First-principles data

formula; case; theory; remark; equilibrium trap charge state with the Fermi level at E_v of Si0.75Ge0.25 [e]; thermodynamically stable charge state at E_F = E_CBM in Si0.75Ge0.25 [e]
V_Si near the interface of a pseudomorphic Si0.75Ge0.25 epilayer on Si(001); in the Si0.75Ge0.25, 0.7 Å away from interface 1, site bonded to 1 germanium and 3 silicon atoms; r2SCAN; "one site in one model; shallow levels aren't counted"; 0.00; -2
Si dangling bond (backed by three O) near the interface of nitrided SiO2 on Si0.75Ge0.25(110) strained to Si; depth in a-SiO2 = 6.1 Å, relative to interface 1; HSE06; "one site in one model; shallow levels aren't counted"; 1; 0.00